Calculations on CH3CCHNCH3 adsorbed on Al/Cu-terminated θ-CuAl2(101) with rev-vdW-DF2 (remark: the surface itself rearranges) yield a minimum adsorbate–surface C–Cu distance of 2.03 Å, a minimum adsorbate–surface C–Al distance of 2.10 Å, a minimum adsorbate–surface N–Al distance of 1.89 Å, a max. C-C bond length (adsorbate) of 1.53 Å and a longest carbon-nitrogen bond length in the adsorbate of 1.47 Å.